Calculated properties

elementary reaction Ta(NH)I₂* + H* → Ta(NH)I* + HI* on ε-TaN(101̄1) with N termination
functional: rev-vdW-DF2
remark: this method missed its lab check; no saddle, and the path may rise further
energy barrier of the proposed pathway from the isolated adsorbed reactants: 2.73 eV

reaction of adsorbed Al(CH₃)₃ with adsorbed RuF₅ to form adsorbed Al(CH₃)₃F and RuF₄ on Ru(0001)
functional: r²SCAN+rVV10//rev-vdW-DF2
remark: the same calculation in rev-vdW-DF2 missed its lab check; a lower path, on which other bonds change too, may exist; no saddle, as the path falls straight to the products; further bonds break past the saddle
energy barrier of the proposed pathway from the isolated adsorbed reactants: 0.40 eV

the reaction IrH* + H* → Ir* + H2* on Al/Ir-terminated IrAl(110)
functional: rev-vdW-DF2
remark: this method missed its lab check; no saddle was found on the path
energy barrier of the proposed pathway from the isolated adsorbed reactants: 1.13 eV

reaction MoI₂* + H* → MoI* + HI* on the Mo(111) surface
functional: optB88-vdW//rev-vdW-DF2
remark: the same calculation in rev-vdW-DF2 missed its lab check; a much lower path may exist; no saddle was found on the path
energy barrier of the proposed pathway from the isolated adsorbed reactants: 2.99 eV

the reaction TiI* + H* → Ti* + HI* on Si-terminated TiSi(210) (axes b < c < a)
functional: r²SCAN+rVV10//rev-vdW-DF2
remark: the same calculation in rev-vdW-DF2 missed its lab check; probably too high; no saddle, and the path may rise further
energy barrier of the proposed pathway from the isolated adsorbed reactants: 2.50 eV

reaction of adsorbed SiH₄ with adsorbed Cl to form adsorbed SiH₃ and adsorbed HCl on the (110) surface of CsCl-structured RuSi terminated by both Ru and Si
functional: r²SCAN+rVV10//rev-vdW-DF2
remark: the same calculation in rev-vdW-DF2 missed its lab check; no saddle was found on the path; the top lies below the separated reactants or products
energy barrier of the proposed pathway from the isolated adsorbed reactants: 0.71 eV

surface reaction Ti(NH)I(ads) + H(ads) → Ti(NH)(ads) + HI(ads) on N/Ti-terminated TiN(100)
functional: RPBE//rev-vdW-DF2
remark: no saddle, and the path may rise further; the top lies below the separated reactants or products
energy barrier of the proposed pathway from the isolated adsorbed reactants: 2.44 eV

reaction HCl* + O* → OH* + Cl* on W(110)
functional: rev-vdW-DF2
remark: this method missed its lab check; no saddle, as the path falls straight to the products; the top lies below the separated reactants or products
energy barrier of the proposed pathway from the isolated adsorbed reactants: -0.16 eV

reaction RhCl(CO)₂* + H* → Rh(CO)₂* + HCl* on the Rh(111) surface
functional: optB88-vdW//rev-vdW-DF2
remark: the same calculation in rev-vdW-DF2 missed its lab check; no saddle, and the path may rise further
energy barrier of the proposed pathway from the isolated adsorbed reactants: 1.62 eV

reaction Me-amd* + HI* → HMe-amd* + I* on Cu(111), HMe-amd: N,N'-dimethylacetamidine, Me-amd: N,N'-dimethylacetamidinate
functional: optB88-vdW//rev-vdW-DF2
remark: the same calculation in rev-vdW-DF2 missed its lab check; probably too high; no saddle, as the path falls straight to the products; the top lies below the separated reactants or products
energy barrier of the proposed pathway from the isolated adsorbed reactants: -0.13 eV

Langmuir–Hinshelwood step ZnCl(a) + H(a) → Zn(a) + HCl(a) on the (111) face of Ir
functional: RPBE//rev-vdW-DF2
remark: no saddle was found on the path; the top lies below the separated reactants or products
energy barrier of the proposed pathway from the isolated adsorbed reactants: 1.44 eV

step in which adsorbed AlH₃Br and adsorbed TiBr₃ react to give adsorbed TiHBr₃ and adsorbed AlH₂Br on Al-terminated Al₃Ti(110)
functional: r²SCAN+rVV10//rev-vdW-DF2
remark: the same calculation in rev-vdW-DF2 missed its lab check; may include the slab's own magnetism; the program warned about an electronic state; no saddle was found on the path
energy barrier of the proposed pathway from the isolated adsorbed reactants: 0.37 eV

RhF₆* + AlI₃* → RhF₅* + AlFI₃* step on the (110) surface of RhAl with mixed Al/Rh termination
functional: RPBE//rev-vdW-DF2
remark: no saddle, as the path falls straight to the products; further bonds break past the saddle; the top lies below the separated reactants or products
energy barrier of the proposed pathway from the isolated adsorbed reactants: -1.48 eV

RuHCl₃* + H* → RuCl₃* + H₂* on Al-terminated RuAl(100)
functional: r²SCAN+rVV10//rev-vdW-DF2
remark: the same calculation in rev-vdW-DF2 missed its lab check; a stray imaginary mode, so a lower structure may lie near; a lower minimum lies just before the saddle; no saddle was found on the path
energy barrier of the proposed pathway from the isolated adsorbed reactants: 1.31 eV

the reaction Mo(NH2)Br2* + H* → Mo(NH2)Br* + HBr* on Mo/N-terminated β-Mo2N(001)
functional: rev-vdW-DF2
remark: this method missed its lab check; close to its periodic image, so may depend on the cell's size; no saddle, and the path may rise further
energy barrier of the proposed pathway from the isolated adsorbed reactants: 2.31 eV

the reaction MoF5* + SiH3* → MoF4* + SiH3F* on Si-terminated tetragonal MoSi2(112)
functional: RPBE//rev-vdW-DF2
remark: no saddle, as the path falls straight to the products; further bonds break past the saddle
energy barrier of the proposed pathway from the isolated adsorbed reactants: 0.67 eV